Computed values

Compound, Space group, Method, Result, lab value
Kr, "Fm-3m, #225", rVV10, theoretical smallest direct gap 6.770 eV, "Kr (solid, Fm-3m): band gap = 11.6 eV (single crystal)"
Ni3 Pd1 Pt2, "P3m1, #156", WC, total magnetic moment per atom 0.52 μB/atom, -